DFT results

Formula  Space group  System  Functional  Remark  Result  experiment
Ti$_{4}$Au$_{2}$AlN$_{2}$  P6$_{3}$/mmc  -  DFT (r2SCAN)  -  density ρ 8.60 g cm⁻³; formation energy with respect to competing phases 53 meV atom⁻¹; cohesive energy (E$_{coh}$) 5.43 eV/atom; electronic density of states at the Fermi level N(E$_{F}$) 0.65 per eV per atom  -
Cu$_{2}$HgSiTe$_{2}$S$_{2}$  C2  (100) surface plane  DFT (r2SCAN)  -  surface energy per unit area 0.3 J/m2  -
YRh2B2  Fddd  (111) surface  DFT (r2SCAN)  -  surface energy per unit area 1.7 J/m2  -
PtAg$_{3}$  I4/mmm  (101) surface plane  DFT (r2SCAN)  -  surface energy per unit area 1.3 J/m2  -
Cd2ScTaO6  P21/c  -  DFT (r2SCAN)  -  bulk modulus B 187 GPa  -
barium pentatitanate  P2$_{1}$/c  (011) surface plane  DFT (r2SCAN)  -  ionization potential (IP) 7.4 eV  -
Zr$_{5}$N$_{6}$  P$\bar{3}$m1  (0001) surface plane  DFT (r2SCAN)  on (0001), O next to Zr, H to N and Zr  DFT-r2SCAN reaction barrier for H$_{2}$O dissociation from the adsorbed molecular precursor 0.47 eV; E$_{TS}$(H$_{2}$O dissociation, r²SCAN) -0.02 eV  -
SrY2Sc2Si2S  P4/nmm  compare: mixture  LDA against the same mixture relaxed again  -  LDA energy relative to the mixture of competing phases 20 meV atom⁻¹  -
W3C2O2  R-3m  (01-15) surface  DFT (r2SCAN)  -  work function Φ 5.5 eV  -
Sc$_{2}$ZrGe$_{3}$  Cmcm  -  DFT (r2SCAN)  -  enthalpy of formation -0.9 eV/atom  -
Mg$_{3}$Ag$_{5}$  P$\bar{4}$m2  -  DFT (r2SCAN)  -  cell volume per atom 18 Å³ per atom  -
Fr$_{2}$Au  P$\bar{3}$m1  -  r2SCAN+rVV10  -  density ρ 5.58 g cm⁻³; formation energy with respect to competing phases 65 meV atom⁻¹; electronic density of states at the Fermi level N(E$_{F}$) 0.91 per eV per atom  -
MgSn2O5  Cmcm  -  hybrid DFT (HSE06)  -  enthalpy of formation -1.9 eV/atom  -
Zr2Mo2C3  C2/m  (101) surface  DFT (r2SCAN)  -  work function Φ 3.7 eV  -
diantimony trioxide  P2$_{1}$/c  -  r2SCAN+rVV10  -  density ρ 5.60 g cm⁻³; formation energy with respect to competing phases 21 meV atom⁻¹; cohesive energy (E$_{coh}$) 4.22 eV/atom  Sb2O3 (phase not stated): density = 5.5 g/cm³, cohesive energy = 4.14 eV per atom (heats of formation)
half-Heusler HfIrAs  F$\bar{4}$3m  (110) surface plane  DFT (r2SCAN)  -  surface energy per unit area 1.9 J/m2  -
Cs2LiGe3As  P213  -  derived from HSE06, and from the study of doping limits (r2SCAN, against HSE06's band edges)  -  separation of the n-type and p-type Fermi-level pinning energies 0.97 eV  -
Cu$_{2}$BeGeS$_{4}$  I$\bar{4}$2m  H$_{\mathrm{i}}$  the study of a defect (r2SCAN+rVV10, against HSE06's band edges)  -  formation energy of the defect with the Fermi level at mid-gap, under growth conditions that favour it 1.97 eV  -
KBiWMoO$_{8}$  I$\bar{4}$  (114) surface plane  r2SCAN+rVV10  -  surface energy per unit area 0.5 J/m2  -
CsBaMnCrN$_{4}$  Pbcm  -  DFT (r2SCAN)  -  enthalpy of formation -0.7 eV/atom  -
LiScHf4Zr15O39  P1  neutral Zr vacancy, Zr-rich  DFT (r2SCAN)  -  defect formation energy 1.5 eV  -
Ba$_{2}$Sr$_{3}$O(O$_{2}$)$_{4}$  C2  (103) surface plane  DFT (r2SCAN)  -  surface energy per unit area 0.3 J/m2  -
Cd$_{4}$ZnTe$_{2}$Se$_{3}$  R3m  -  hybrid DFT (HSE06)  -  calculated bandgap energy 1.0 eV  -
Ca2Hg5Cd5O10(OH)2Cl2  R3m  -  HSE06+D3  -  cell volume per atom 16 Å³ per atom  -